the gas-phase reaction Ru(C2H5)Cp(CO)2 + Si(OH)3(Si(OH)3) → Ru(Si(OH)3)(C2H5)(CO)2 + Si(OH)3(cyclo[CHCHCHCHCH]) (second reactant: a molecular model of an oxygen vacancy, which is an Si-Si bond; surface modeled: silica) was studied in ωB97X-D3(BJ), where its ΔSTS (298 K, 1 bar, singlet, step 1 of 2, vs. separated reactants) equals -233.2 J/(mol K) and its zero-point part of the activation enthalpy with respect to the separated reactants in step 1 of the 2-step singlet mechanism equals 8.2 kJ mol⁻¹.
the gas-phase formation of W(CH₃)₄Br and Al(CH₃)₂Br from W(CH₃)₃Br₂ and Al(CH₃)₃ via ligand exchange was studied in ωB97X-D3(BJ), where its transition-state entropy at 298 K and 1 bar (relative to the separated reactants, doublet path, step 1 of 2) equals -192.0 J/(mol K) and its zero-point contribution to the transition-state enthalpy (relative to the separated reactants, doublet path, step 1 of 2) equals 9.0 kJ/mol.